We ran HSE06 ΔSCF on r2SCAN+rVV10 geometries on a surface O atom (bonded to 2 Hf, and to Ta of the adsorbate; 0.2 Å above the adsorbate-free surface's top heavy atom) beside the adsorbed product of the step Ta(NMe2)5 → Ta(NMe2)4* + NMe2* on bare monoclinic-phase HfO₂ (1̄11) substrate (surface concentration Γ = 0.76 nm⁻²) (remark: its lab check passed, but had no case like this; the product may have lower forms) and found that its EB(O 1s) (adsorbate-free surface E_vac = 0, calibrated to one experimental line) is 535.47 eV and its O 1s CLS relative to the substrate component is -0.01 eV.